Computed values

With r2SCAN, we obtain for Zn$_{5}$TeSe$_{4}$ (space group I$\bar{4}$m2) (at 300 K) a lattice thermal conductivity of 11 W m-1 K-1, a κ$_{L}$ (isotopically pure) of 12 W m-1 K-1, a polycrystalline lattice thermal conductivity (100 nm grain size) of 5.4 W m-1 K-1, a lattice thermal diffusivity α$_{L}$ of 6.9 mm²/s, an isochoric volumetric heat capacity of 1.66 MJ/(m³ K) and a heat-capacity-weighted anharmonic linewidth (% of frequency) of 1.0.